According to r²SCAN on r²SCAN+rVV10 geometries, a free-standing (100) film of 7 cation layers cut from rock salt (Fm-3m) MgO (3×3 cell, bare, doped with 1 Zn for Mg per 79 Å² cell, dopants in the second cation layer) (remark: the same calculation in r2SCAN+rVV10 missed its lab check) has a segregation energy from the film's middle (negative if favorable) of -0.047 eV per Zn.
According to PBEsol on r²SCAN+rVV10 geometries, an M-phase (P21/c) ZrO₂ (1̄11) film with 6 layers of metal ions and vacuum on both sides (Zn-doped in the top cation layer, 1 Zn on Zr sites and 1 oxygen vacancy per 44 Å², unpassivated) (remark: the same calculation in r2SCAN+rVV10 missed its lab check) has a segregation energy from the film's middle (negative if favorable) of -1.708 eV per Zn.